Computed values

Within B2GP-PLYP-D3(BJ)//ωB97X-D3(BJ), the gas-phase electron-impact dissociative ionization C2H3Cl + e⁻ → Cl⁺ + C2H3 + 2e⁻ (parent molecule: chloroethylene) (remark: this method's mean absolute error is over its lab check's limit) is found to have a thermochemical threshold energy at 0 K of 16.85 eV.

the gas-phase dissociative electron attachment e⁻ + ZrCl4(NMe3) → ZrCl3(NMe3) + Cl⁻ was studied in PBE0-D3(BJ)//ωB97X-D3(BJ) (remark: not checked against measurements), where its thermochemical threshold energy at 0 K equals 1.11 eV.